DFT results

Fe4 P4 Ta3 V1 (space group Pm, no. 6) | optB86b-vdW (remark: doubtful: it includes the strain energy of another functional's geometry) | energy of mixing from VFeP and TaFeP in the Pnma structure: 4.366 meV/atom
Fe4 P4 Ta1 V3 (space group Pm, no. 6) | rSCAN (remark: doubtful: it includes the strain energy of another functional's geometry) | energy of mixing from VFeP and TaFeP in the Pnma structure: 4.565 meV/atom
Fe2 P2 Ta1 V1 (space group Pmn21, no. 31) | optB86b-vdW (remark: doubtful: it includes the strain energy of another functional's geometry) | energy of mixing from VFeP and TaFeP in the Pnma structure: 7.222 meV/atom